| formula | symmetry | functional | result |
|---|---|---|---|
| ErTl$_2$F$_5$ | Immm | DFT (r2SCAN) | mean electron effective mass 0.64 m_e |
| Ta$_2$Ca$_4$O$_9$ | P6$_3$/m | r2SCAN shifted to the HSE06 gap | refractive index at 589 nm (across c) 1.94; refractive index at 589 nm (along c) 1.83 |
| InPbCsBr$_4$ | I4mm | r2SCAN+rVV10 | mean Bader basin volume (Cs) 41.3 Å³; mean Bader basin volume (Pb) 23.9 Å³; mean Bader basin volume (In) 38.8 Å³; mean Bader basin volume (Br) 43.3 Å³ |
| PdCuF$_5$ | Immm | r2SCAN shifted to the HSE06 gap | onset of direct absorption at 10 per μm 1.75 eV; efficiency of an ideal solar cell 0.5 μm thick by direct absorption 21.3 % |